DFT results

1. NaBiSnS₄ (sodium bismuth tin sulfide) [P2/c]: r2SCAN meta-GGA energy of formation -0.68 eV/atom
2. MoBe₂C₂ (molybdenum beryllium carbide) [P3̄m1]: DFT (PBE) energy of formation -0.07 eV/atom
3. Pt₃BrCl₅ [P1]: r²SCAN+rVV10 energy of formation -0.52 eV/atom
4. copper uranate (CuUO₄) [P2₁/c]: r2SCAN meta-GGA energy of formation -2.41 eV/atom
5. SrBeGeO₄ [Cc]: HSE06 hybrid DFT energy of formation -2.51 eV/atom
6. 1T-tantalum carbosulfide: DFT (PBE) energy of formation -0.95 eV/atom
7. aragonite-type europium(II) carbonate: r2SCAN meta-GGA energy of formation -2.39 eV/atom
8. Cu₂WO₆ (copper tungsten oxide) [P4₂/mnm]: r2SCAN meta-GGA energy of formation -1.27 eV/atom
9. Ag2Se [Pm-3m]: DFT (PBE) energy of formation 0.24 eV/atom; vs observed: Ag2Se (P212121): formation enthalpy = -38 kJ/mol (298 K)
10. Rb₂PdI₃Br [Amm2]: r²SCAN+rVV10 energy of formation -1.14 eV/atom
11. Sc2InCl5F2 [C2/m]: r²SCAN+rVV10 energy of formation -2.67 eV/atom
12. AuTaCl7 [P1], no spin: r²SCAN+D4 energy of formation -1.22 eV/atom